Calculated properties

We ran PBEsol on Zr3Sn (No. 225) and found that its density of states within about 0.2 eV of the Fermi level is 1.450 states/eV per atom and its mean Fermi velocity is 2.308 10⁵ m/s.

When NbWHf2O8 (No. 6) is calculated with AM05, the density of states within about 0.4 eV of the Fermi level is 0.372 states/eV per atom.

When TiSiC2 (P3m1) is calculated with SevenNet-l3i5 (machine-learned potential) (remark: without LO-TO splitting), the top optical phonon is 892 cm-1.

We ran PBE on AgNiAl2 (No. 187) and found that its resistivity times mean free path, ρλ (along c) is 9.838 10⁻¹⁶ Ω m².

We ran PBE on ScNbVMo (No. 6) (+0.75% axial strain in the [100] direction) and found that its density of states within about 0.2 eV of the Fermi level is 1.297 states/eV per atom, its mean Fermi velocity is 2.759 10⁵ m/s, its energy relative to the unstrained cell is 0.282 meV/atom and its uniaxial stress, positive in tension is 0.656 GPa.

We ran MACE-MPA-0 (machine-learned potential) on Zr3N (No. 167) and found that its energy of formation is -0.94 eV/atom.

When Mg2PdZn (No. 123) (-3% uniaxial deformation along [110], cell otherwise fixed) is calculated with PBEsol, the lowest optical phonon at the zone centre (negative if imaginary) is 107.0 cm⁻¹.

When RuCo2NiSi8 (No. 12) is calculated with PBE, the volume is 13.5 Å³/atom.

We ran CHGNet 0.3.0 (machine-learned potential) on NiCu3 (No. 221) (remark: without LO-TO splitting) and found that its top optical phonon is 207 cm-1.

When SnSiGe2 (R3m) (+1% biaxial strain in the (10-10) plane) is calculated with PBEsol, the volume is 25.1 Å³/atom.

When PbMn3O7 (No. 11) is calculated with PBE+U, the largest spin moment on one atom is 3.470 μB.

We ran PBE on Ta4Nb4As3P5 (Pm) (+0.8% uniaxial strain along [100]) and found that its longest distance from Ta to its first shell of neighbours is 2.642 Å and its mean transverse strain is -0.254 %.